crystal; space group; method; absorption of a small sphere in water (400 to 700 nm) [μm²/μm³]; absorption of a small sphere in water (700 to 1350 nm) [μm²/μm³]
CeRu2P2 (cerium ruthenium phosphide); I4/mmm; r2SCAN meta-GGA; 14; 4.1
Ti-W-Al compound Ti6WAl5; Cmmm; r2SCAN meta-GGA; 13; 4.2
La4Bi2SeS; Imma; r2SCAN+rVV10; 12; 10
Y2Ir3PtGe4 (yttrium iridium platinum germanide); P-4m2; r2SCAN meta-GGA; 20; 5.5
Sr2CuRhO6; I4/m; r2SCAN meta-GGA; 22; 9.2
La-Mg-Pt-Al compound LaMg2Pt4Al; R-3m; r2SCAN meta-GGA; 21; 3.4
Na-Mg-In compound Na4MgIn3; P-4m2; r2SCAN meta-GGA; 12; 4.4
TaO (tantalum oxide); Pm-3m; r2SCAN meta-GGA; 17; 7.9